Computed values

Sr$_{2}$Ag$_{3}$In [Cm], at a pressure of 1 GPa
functional: vdW-DF2
density of states within about 0.2 eV of the Fermi level: 0.627 states/eV per atom

SrGe$_{2}$Se$_{3}$ [P$\bar{3}$m1]
functional: DFT (r2SCAN)
density: 5.147 g/cm³
mean distance to the nearest neighbour: 2.902 Å
lattice constant a: 4.143 Å
lattice constant c: 10.20 Å
mean distance from the Se site to its 6 nearest neighbours: 2.937 Å

LiInTe$_{2}$ [P$\bar{3}$m1], at a pressure of 4 GPa
functional: DFT (LDA)
lowest optical phonon at the zone centre (negative if imaginary): 103.4 cm⁻¹

Ti$_{5}$Pt$_{3}$ [P$\bar{4}$m2]
functional: hybrid DFT (HSE06)
formation energy: -0.91 eV per atom

Cs2SnBrI3 [Immm]
functional: DFT (LDA)
remark: without LO-TO splitting
highest zone-center phonon frequency: 123 cm⁻¹

Sc$_{2}$ZrN$_{2}$ [Immm]
functional: PET-OMat-S (machine-learned potential)
bulk modulus: 145 GPa

LiCrBr$_{4}$ [I$\bar{4}$]
functional: PET-OMat-S (machine-learned potential)
formation energy: -1.03 eV per atom

MgCdZn$_{2}$S$_{4}$ [R3m]
functional: DFT (r2SCAN)
mean electron effective mass: 0.21 electron masses

BeMg$_{2}$Zn$_{2}$Te$_{5}$ [R3m], uniaxial strain ∥ [1$\bar{1}$00]: +2.4%
functional: DFT (r2SCAN)
mean electronic relative permittivity: 6.410
long-wavelength refractive index (mean over directions): 2.532

chalcopyrite AgInSe$_{2}$ [I$\bar{4}$2d], +1% isotropic strain within the (110) plane
functional: hybrid DFT (HSE06)
computed band gap: 0.95 eV
observed: unstrained AgInSe2 (I-42d): band gap = 1.18 eV

Zn$_{2}$SnSiAs$_{4}$ [I$\bar{4}$]
functional: PET-MAD-S 1.6 (machine-learned potential)
volume: 23.3 Å³ per atom

NiZrF$_{6}$ [Fm$\bar{3}$m], (001) biaxial strain, ε$_{∥}$ = +1.5%, ε$_{⊥}$ = 0
functional: hybrid DFT (HSE06)
mean distance to the nearest neighbour: 2.012 Å
shortest distance from Zr to its first shell of neighbours: 2.010 Å
longest distance from Zr to its first shell of neighbours: 2.020 Å

Ti2PdNiZn2In2 [P-4m2]
functional: DFT (r2SCAN)
remark: without LO-TO splitting
highest zone-center phonon frequency: 254 cm⁻¹

RhPt$_{5}$ [C2/m]
functional: optPBE-vdW
density of states within about 0.2 eV of the Fermi level: 1.984 states/eV per atom

Pb2CdS2Se [P-3m1]
functional: DFT (PBEsol)
mean electron effective mass: 0.25 electron masses

KLuO$_{2}$ [P6$_{3}$/mmc]
functional: TASK
mean electron effective mass: 0.73 electron masses